## ScAgAu2Zn2 (space group P-3m1)
r²SCAN results
imaginary part of the interband dielectric function at 3 eV: 8.3
imaginary part of the interband dielectric function at 5 eV: 6.0

## La-Au-In compound La3Au2In3 (space group P-62m)
r²SCAN results
imaginary part of the interband dielectric function at 3 eV: 9.8
imaginary part of the interband dielectric function at 5 eV: 5.7

## Nb-V-Ir compound Nb2V3Ir (space group P63/mmc)
r²SCAN results
imaginary part of the interband dielectric function at 3 eV: 18
imaginary part of the interband dielectric function at 5 eV: 13

## Ca-In compound CaIn5 (space group Cmmm)
r²SCAN results
imaginary part of the interband dielectric function at 0.5 eV: 102
imaginary part of the interband dielectric function at 0.75 eV: 89
imaginary part of the interband dielectric function at 1 eV: 87
imaginary part of the interband dielectric function at 1.25 eV: 65
imaginary part of the interband dielectric function at 1.5 eV: 45
imaginary part of the interband dielectric function at 2 eV: 21

## V-Ru compound V2Ru (space group I4/mmm)
r²SCAN results
imaginary part of the interband dielectric function at 0.5 eV: 78
imaginary part of the interband dielectric function at 0.75 eV: 34
imaginary part of the interband dielectric function at 1 eV: 30
imaginary part of the interband dielectric function at 1.25 eV: 25
imaginary part of the interband dielectric function at 1.5 eV: 28
imaginary part of the interband dielectric function at 2 eV: 36

## rhodium gallium arsenide Rh4GaAs (space group Pmc21)
r²SCAN results
imaginary part of the interband dielectric function at 3 eV: 15
imaginary part of the interband dielectric function at 5 eV: 7.4

## silver fluoride Ag3F (space group P21/m)
r²SCAN results
imaginary part of the interband dielectric function at 0.5 eV: 8.6
imaginary part of the interband dielectric function at 0.75 eV: 9.7
imaginary part of the interband dielectric function at 1 eV: 13
imaginary part of the interband dielectric function at 1.25 eV: 18
imaginary part of the interband dielectric function at 1.5 eV: 12
imaginary part of the interband dielectric function at 2 eV: 6.7

## tantalum aluminum silicide TaAlSi (space group Fdd2)
r²SCAN results
imaginary part of the interband dielectric function at 0.5 eV: 19
imaginary part of the interband dielectric function at 0.75 eV: 17
imaginary part of the interband dielectric function at 1 eV: 17
imaginary part of the interband dielectric function at 1.25 eV: 16
imaginary part of the interband dielectric function at 1.5 eV: 16
imaginary part of the interband dielectric function at 2 eV: 22